Computed values

Within rev-vdW-DF2, the band of the bend of SiH bonded to three Si (4 modes per cell) at the reacting site before the step N-H* + MoO2Cl2 → N-MoO2Cl* + HCl on (2×1)-reconstructed Si(100) surface with each dimer capped by one NH2 and one H and all NH2 on the same side of the row (1.2 nm² cell) (remark: not checked against measurements) is found to have an integrated IR absorption intensity per cell, polarised along the surface normal of 1.1 km/mol. Within rev-vdW-DF2, the band of the Si-N stretch of NH2 bonded to Hf and Si (mixed with the motion of the slab's own bonds; 2 modes per cell) at the reacting site after the step N-H* + HfCl4 → N-HfCl3* + HCl on α-cristobalite SiO2(101) surface with 4.9 NH2/nm² (1.6 nm² cell) (remark: not checked against measurements; one of several forms of this termination; the product may have lower forms) is found to have an integrated IR absorption intensity per cell, polarised along the surface normal of 74 km/mol.